First-principles data

Crystal; Symmetry; Case; Functional; Energy of formation [eV per atom]; measured
O2 Sb1 Tl1; C2/c, monoclinic; -; r2SCAN+rVV10; -1.21; -
FeSbO4; I41md; -; HSE06; -1.55; -
MgGa2GeN4; Cmc21; -; r²SCAN; -0.67; -
LiBeSb; P63mc; -; r²SCAN; -0.33; -
Hf1 Mo1 O4; C2/m, monoclinic; -; r2SCAN+U; -2.92; -
Al9 Co3 Cu2; P63/mmc, hexagonal; -; r²SCAN; -0.31; -
(S6)(As4O6); R-3m; -; HSE06+D3; -0.71; -
Cu2 Ge1 O3; Cm, monoclinic; nonmagnetic calculation; HSE06; -1.06; -
LiAl2PN4; Pmn21; -; HSE06; -1.22; -
Ag1 Au1 Pd1; Cmmm, orthorhombic; -; r²SCAN; -0.12; -
Al2 C1 Ga1; R-3m, rhombohedral; -; r²SCAN; -0.02; -
Al5 Cu1 Ti2; Pmmm, orthorhombic; -; PBEsol; -0.42; -
Ge5 Si1; C2221, orthorhombic; -; r2SCANh; 0.19; -
K1 Po4 Te3; Pm-3m, cubic; -; PBEsol; -0.18; -
Ag2 Mg1 Se4 Si1; I-42m, tetragonal; -; r2SCAN+rVV10; -0.57; -
TlSe-type InGaSe2; -; -; r2SCAN+rVV10; -0.58; -
Ru1 Sb4; P21/c, monoclinic; -; r2SCAN+rVV10; 0.01; -
Al3 La2 N1 O6; P-421m, tetragonal; -; r²SCAN; -3.21; -
B1 H4 I7 In4 Tl4; Pm, monoclinic; -; r2SCAN+rVV10; -0.44; -
Au1 P3 S4 Y8; R-3m, rhombohedral; -; r²SCAN; -1.97; -
Dy6 O12 W1; P21/c, monoclinic; -; r²SCAN; -3.62; Dy6 O12 W1 (phase not stated): formation enthalpy -6543 kJ/mol, or -3.5691 eV/atom (298 K)
InAsS3; Pnma; -; r2SCAN+rVV10; -0.43; -
N1 Ti1 Zr2; Immm, orthorhombic; -; r²SCAN; -1.04; -
SrFe3NiP12; R-3; -; r²SCAN; -0.53; -
Cd1 Na4 Tl3; P-4m2, tetragonal; -; r²SCAN; -0.18; -
C7H12; P-1; -; HSE06+D3; -0.14; -
Cu8 Ge4 Li1 Mg8 Sn4; F-43m, cubic; -; r2SCAN+rVV10; -0.18; -
B8 Hf3 Sn1 Ti2; P-6m2, hexagonal; -; r²SCAN; -0.98; -
Hf1 Ni1 O7 Si2; C2, monoclinic; -; r2SCAN+U; -2.96; -
B2 S3 Si1; R-3m, rhombohedral; -; r²SCAN; -0.55; -
In1 S4 Sc1 Tl2; R-3m, rhombohedral; -; r2SCAN+rVV10; -1.16; -
ZnGa2SnN4; Pc; -; r²SCAN; -0.37; -